DFT results

crystal  case  functional  remark  reverse barrier from the adsorbed products [eV]
amorphous SiO2 with 4.1 OH/nm²  reaction O-H* + SiMe2(NMe2)2 → O-SiMe2(NMe2)* + HNMe2 (first ligand exchange), surface supercell of 1.45 nm²  rev-vdW-DF2//r²SCAN+rVV10  r2SCAN+rVV10 missed its lab check on barriers; a higher saddle may lie on the way; one patch of a glass that a learned potential made; other bonds change too; the saddle covers only a later part of the step; the saddle covers only part of the step  1.03